Simulation summary

HSE06 run on rhombohedral MoS2, Fe_i center finished: shortest Fe–S separation, defect charge +2 = 2.36 Å, shortest Fe–S separation, defect charge +1 = 2.32 Å
DD-RSH-CAM run on wurtzite CdS (P6_3mc, No. 186), Fe_Cd center finished: shortest Fe–S separation, defect charge +1 = 2.34 Å, displacement of Fe from the lattice site in charge state +1 = 0.01 Å, shortest Fe–S separation, defect charge 0 = 2.42 Å, displacement of Fe from the lattice site in charge state 0 = 0.01 Å